formula & space group & functional & theoretical smallest direct gap [eV] & theoretical band gap including spin-orbit coupling [eV] \\
\hline
orthorhombic ordered Cs0.5Rb0.5AgI2 & I222 & r2SCAN+rVV10 & 2.98 & 2.44 \\